Computed values

RPBE on rescaled r²SCAN geometries run on AuAl2 (space group Fm-3m, cubic), B interstitial (B(i)), most stable site, B taken from α-rhombohedral B (remark: not checked against measurements; the lowest interstitial has a host atom off its site, which may take a high barrier to reach) finished: dissolution energy neglecting zero-point vibrations = 2.77 eV
optB86b-vdW on r²SCAN geometries run on TiN (space group Fm-3m, cubic), Re atom occupying a Ti lattice site (Re(Ti)) (remark: not checked against measurements) finished: heat of solution of rhenium (references: bulk Re and bulk Ti) = 4.63 eV
RPBE on rescaled r²SCAN geometries run on Ti2AlC (space group P63/mmc, hexagonal), Cl interstitial (Cl(i)), most stable site, Cl next to 2 Ti and 3 Al, Cl taken from Cl2 gas (remark: not checked against measurements) finished: dissolution energy neglecting zero-point vibrations = 1.17 eV, solution energy including r2SCAN zero-point energy = 1.21 eV
RPBE on r²SCAN geometries run on NbSi2 (space group P6222, hexagonal), Pt atom occupying a Nb lattice site (Pt(Nb)), rich limits set by the pure elements or spontaneous vacancies, ignoring other compounds (remark: not checked against measurements) finished: solution energy of Pt under Nb-rich conditions, relative to bulk Pt = 1.68 eV, solution energy of Pt under Si-rich conditions, relative to bulk Pt = 0.10 eV
r²SCAN+rVV10 on rescaled r²SCAN geometries run on Ti2CN (space group I41/amd, tetragonal), F bound to the Ti vacancy, F next to 5 Ti and 1 C, host C displaced off the lattice sites, including the vacancy's formation, F taken from HF with release of H2, removed Ti referred to the pure element (remark: not checked against measurements) finished: dissolution energy neglecting zero-point vibrations = 5.64 eV, solution energy including r2SCAN zero-point energy = 5.58 eV
PBEsol on r²SCAN geometries run on V2N (space group P-31m, trigonal), Au interstitial (Au(i)) (remark: not checked against measurements) finished: solution energy of Au relative to bulk Au = 6.24 eV
PBEsol on r²SCAN geometries run on Ta2AlC (space group P63/mmc, hexagonal), Si atom occupying a C lattice site (Si(C)) (remark: not checked against measurements) finished: solution energy of Si relative to bulk Si and diamond = 3.92 eV
HSE06 on r²SCAN geometries run on interstitial In in amorphous La2Si2O7, charge 0, mean over cells' lowest sites (remark: not checked against measurements; a learned potential made the glass) finished: solution energy with a gas-phase In atom as reference = 0.18 eV
PBEsol on r²SCAN geometries run on interstitial Pt in amorphous TiB2, relaxed from the largest voids, mean over sites (remark: not checked against measurements; a learned potential made the glass; the glass settled further at some sites; an estimate, as the glass settled further at some sites) finished: solution energy relative to bulk Pt = -0.67 eV
RPBE on r²SCAN geometries run on TiSi2 (space group Cmcm, orthorhombic), Cr atom occupying a Ti lattice site (Cr(Ti)), rich limits set by the pure elements or spontaneous vacancies, ignoring other compounds (remark: not checked against measurements) finished: solution energy of Cr under Ti-rich conditions, relative to bulk Cr = 1.69 eV, solution energy of Cr under Si-rich conditions, relative to bulk Cr = 0.31 eV
RPBE on rescaled r²SCAN geometries run on NbC (space group Fm-3m, cubic), O bound to the C vacancy, O next to 6 Nb, including the vacancy's formation, O taken from H2O with release of H2, removed C referred to the pure element (remark: not checked against measurements; the defect's cell may have distorted, which slightly raises its energy) finished: dissolution energy neglecting zero-point vibrations = 0.05 eV, solution energy including r2SCAN zero-point energy = -0.18 eV
RPBE on r²SCAN geometries run on Ti2N (space group P42/mnm, tetragonal), Cd interstitial (Cd(i)) (remark: not checked against measurements) finished: solution energy of Cd relative to bulk Cd = 6.30 eV
HSE06 on r²SCAN geometries run on interstitial Au in amorphous HfO2, charge +3, Fermi level at mid-gap, mean over cells' lowest sites (remark: not checked against measurements; a learned potential made the glass; the glass settled further in some cells) finished: solution energy with a gas-phase Au atom as reference = 2.10 eV
PBEsol on r²SCAN geometries run on MoN (space group Pnma, orthorhombic), Zn atom occupying a N lattice site (Zn(N)), rich limits set by the pure elements or spontaneous vacancies, ignoring other compounds (remark: not checked against measurements; the perfect host can distort, which makes this less sure) finished: solution energy of Zn under Mo-rich conditions, relative to bulk Zn = 4.01 eV, solution energy of Zn under N-rich conditions, relative to bulk Zn = 5.08 eV
PBEsol on r²SCAN geometries run on VN (space group P-6m2, hexagonal), Ag interstitial (Ag(i)) (remark: not checked against measurements; it pushes an atom of V off its site) finished: solution energy of Ag relative to bulk Ag = 15.16 eV
RPBE on r²SCAN geometries run on TaN (space group P-6m2), Be on Ta's site (remark: not checked against measurements) finished: heat of solution of beryllium (references: bulk Be and bulk Ta) = 3.13 eV